DFT results

Formula  Case  Method  Remark  Result
one excess H2O in molecular or dissociated (2 OH) form in a-InGaZnO (In/Ga/Zn = 2/1/3)  at a site beside a void where it rests at charge 0 as two hydroxyls, with O bonded to Zn at 2.16 Å, In at 2.19 Å, Zn at 2.29 Å, and O bonded to Zn at 2.02 Å, Zn at 2.16 Å, In at 2.16 Å, Fermi level at the conduction band minimum, against water vapour  r2SCAN  a learned potential made the glass; not checked against measurements, and a related check on crystals missed; without dispersion; one site in one model  formation energy (charge 0) -1.83 eV
CH2C(O)CHCC adsorbed on Co(0001)  -  rev-vdW-DF2  this method missed its lab check  formation energy (against CH4(g), H2O(g) and H2(g)) 6.04 eV
Ni(CH3CH(CH3)NC(CH2)NCH(CH3)CH3)(iPr-amd) adsorbed on Ni/Si-terminated NiSi(111)  iPr-amd: N,N'-diisopropylacetamidinate  RPBE//rev-vdW-DF2  the same calculation in rev-vdW-DF2 missed its lab check; some starts fell apart, so it may be short-lived  formation energy (against Ni(s), CH4(g), NH3(g) and H2(g)) 18.03 eV
nitrogen substituting for oxygen in amorphous gallium zinc oxide with Ga:Zn = 1:5  at an O site originally bonded to Ga at 1.80 Å, Ga at 1.82 Å, Zn at 1.96 Å, Fermi level at the conduction band minimum, against ½N2 and ½O2  DD-PBE0  a learned potential made the glass; not checked against measurements, and a related check on crystals missed; one site in one model; includes a lasting rearrangement of the glass  formation energy (charge +1) 6.83 eV
CN on Mo(111)  -  r2SCAN+rVV10//rev-vdW-DF2  the same calculation in rev-vdW-DF2 missed its lab check  formation energy (against CH4(g), NH3(g) and H2(g)) 0.77 eV
Ta(CH3OH)(CH3O)2N adsorbed on N-terminated ε-TaN(10-11)  -  rev-vdW-DF2  this method missed its lab check  formation energy (against Ta(s), CH4(g), H2O(g), NH3(g) and H2(g)) -2.67 eV
fluorine substituting for oxygen in amorphous indium zinc oxide with In:Zn = 1:3  at an O site originally bonded to Zn at 1.95 Å, Zn at 1.99 Å, Zn at 2.04 Å, In at 2.08 Å, Fermi level at the conduction band minimum, against ½F2 and ½O2  r2SCAN  a learned potential made the glass; not checked against measurements; one site in one model; may include the glass's own relaxation  formation energy (charge +1) -1.12 eV
substitutional N at the O site in amorphous InGaZnO₄  at an O site originally bonded to Ga at 1.84 Å, Ga at 1.88 Å, Zn at 2.03 Å, Fermi level at the conduction band minimum, against ½N2 and ½O2  HSE06  a learned potential made the glass; not checked against measurements, and a related check on crystals missed; a single hole may be bound too weakly; one site in one model  formation energy (charge 0) 4.82 eV
an O vacancy holding one H in amorphous In-Ga-Zn oxide (In:Ga:Zn = 1:4:1)  mean over sites, Fermi level at the conduction band minimum, against ½O2 and ½H2  r2SCAN  a learned potential made the glass; not checked against measurements; some of its traps are shallow in r2SCAN, and may ionise in a larger cell  formation energy (charge -1) 4.98 eV
one Si atom replacing C in the vicinity of the SiO₂/4H-SiC(112̄0) interface  3.7 Å into the 4H-SiC from interface 2, at a site bonded to 4 Si, Fermi level at the VBM of 4H-SiC, against Si and graphite  r2SCAN  one site in one model; includes a wider rearrangement of the stack; not converged with the cell's size; its depth differs with its charge; not checked against measurements  formation energy (charge +4) 0.65 eV; formation energy (charge +3) 1.10 eV; formation energy (charge +2) 1.71 eV
nitrogen substituting for oxygen in amorphous indium gallium oxide with In:Ga = 1:2  at an O site originally bonded to Ga at 1.79 Å, Ga at 1.83 Å, Fermi level at the conduction band minimum, against ½N2 and ½O2  DD-PBE0  a learned potential made the glass; not checked against measurements, and a related check on crystals missed; one site in one model  formation energy (charge +1) 5.82 eV; formation energy (charge -1) 3.19 eV
N_O in amorphous In-Ga-Zn-O (In:Ga:Zn = 5:1:6)  at an O site originally bonded to In at 1.99 Å, In at 2.19 Å, In at 2.20 Å, In at 2.24 Å, Fermi level at the conduction band minimum, against ½N2 and ½O2  r2SCAN  a learned potential made the glass; not checked against measurements, and a related check on crystals missed; one site in one model  formation energy (charge +1) 5.25 eV; formation energy (charge -1) 3.69 eV
O interstitial in amorphous In-Zn-O (In:Zn = 1:5)  at a site where it rests at charge 0 as a peroxide ion, with O bonded to In at 2.13 Å, In at 2.44 Å, and O bonded to Zn at 1.97 Å, Zn at 2.07 Å, In at 2.22 Å, Fermi level at the conduction band minimum, against ½O2  HISS  a learned potential made the glass; not checked against measurements, and a related check on crystals missed; one site in one model  formation energy (charge 0) 0.72 eV; formation energy (charge -2) -2.16 eV
cyclo[C(C(CH3)2)CH(O)CHC(CH2)CHCH] adsorbed on Ru(0001)  -  rev-vdW-DF2  this method missed its lab check  formation energy (against CH4(g), H2O(g) and H2(g)) 7.23 eV
H_i near the SiO₂/Si₀.₇₅Ge₀.₂₅(001) interface, Si₀.₇₅Ge₀.₂₅ coherently strained to Si  0.4 Å into the amorphous SiO2 from interface 1, bonded to 1 Si at charge +1, bonded to 1 Si at charge -1, Fermi level at the VBM of Si0.75Ge0.25, against H2 molecules  r2SCAN  one site in one model; not checked against measurements  formation energy (charge +1) -0.14 eV
oxygen interstitial defect in amorphous In-Ga-Zn oxide of metal composition In:Ga:Zn = 2:1:2  at a site where it rests at charge 0 as a peroxide ion, with O bonded to Ga at 1.93 Å, In at 2.32 Å, In at 2.50 Å, and O bonded to Ga at 1.99 Å, Zn at 2.05 Å, Fermi level at the conduction band minimum, against ½O2  r2SCAN  a learned potential made the glass; not checked against measurements, and a related check on crystals missed; one site in one model; includes a lasting rearrangement of the glass  formation energy (charge -2) -0.30 eV